First-principles data

HSE06-D3(BJ)//r2SCAN+rVV10 predicts that the reaction O-H* + HfCl4 → O-HfCl3* + HCl at a full inhibitor layer of aniline (bound by aniline + OH* → C6H6N* + H2O; 4.2 per nm²), less one molecule per cell, on amorphous HfO2 surface with an OH density of 6.7 nm⁻² (1.19 nm² cell) (remark: not checked against measurements; one patch of a glass that a learned potential made) has an overall reaction energy, separated reactants to separated products of -0.90 eV.

r2SCAN + T-matrix and Boltzmann transport predicts that oxygen vacancies in monoclinic zirconium oxide in P21/c, No. 14 (threefold O site, charge +2, no free-carrier scattering, 1e20 defects/cm³, averaged over directions) (remark: this method missed its lab check on dopants that give free carriers; the defect's scattering is probably a little low; the host's anharmonic force constants fit less well than usual; a lower structure may have been missed; this charge state may not be the stable one) has a lattice thermal conductivity κL at room temperature for a boundary mean free path of 20 nm of 4.52 W/(m·K), a lattice thermal conductivity κL at room temperature for a boundary mean free path of 100 nm of 6.42 W/(m·K) and a lattice thermal conductivity κL at room temperature for a boundary mean free path of 1000 nm of 8.34 W/(m·K).

GGA-PBEsol predicts that a Nb-for-Ga substitution in gallium(III) arsenide (GaAs) (neutral, 2 unpaired electrons) (remark: from a small supercell, whose images affect the defect strongly) has an interatomic separation r(Nb-As) for the 4 As atoms closest to Nb of 2.51 Å and a force constant k of the Nb–As stretch (4 nearest As atoms) of 8.7 eV/Å².

r²SCAN predicts that the recoil ejection of NH from the surface of β-Si3N4(0001) with 6.0 Cl and 6.0 NH per nm² (kick along the outward normal to the group NH as a whole, which has 2 N-Si bonds to the surface and whose N lies 1.88 Å below the highest atom, 1.50 nm² cell at 0 K) (remark: on a coarse k-mesh that may miss the band edges) has a calculated slab band gap before the recoil of 4.94 eV.

vdW-DF2 predicts that RuCpEt(CO)2 adsorbed on bare β-Mo2N(001) (coverage 0.69 per nm², intact) (remark: partly dissociated, with a bond stretched by over 18%; the surface is metastable, as it has a lower form) has a shortest interfacial Ru-Mo bond, adsorbate Ru to substrate Mo of 2.67 Å.

BEEF-vdW + harmonic transition-state theory on rescaled rev-vdW-DF2 geometries and vibrations gives nitrogen diffusion from below toward the Ru(10-10) surface (1.4 N atoms/nm², from its most stable site up to 2.15 Å deep to that on the surface) (remark: almost no barrier, so only a formal rate) a rate constant at 200 °C expressed as log₁₀(k/s⁻¹) of 13.0, a rate constant at 300 °C expressed as log₁₀(k/s⁻¹) of 12.9 and a rate constant at 400 °C expressed as log₁₀(k/s⁻¹) of 12.9.

PBE0-D3(BJ)//ωB97X-D3(BJ) predicts that the gas-phase dissociative electron attachment e⁻ + AlHMeCl → AlHMe⁻ + Cl (remark: not checked against measurements) has a reaction threshold energy from thermochemistry at 0 K of 4.25 eV.

DD-RSH-CAM predicts that interstitial Au in hexagonal La2O3 in P-3m1 (remark: a further charge may be stable; a lower state may be missing; this method missed its lab check) has a most positive thermodynamically stable charge state of 3 e and a lowest stable defect charge state of -1 e.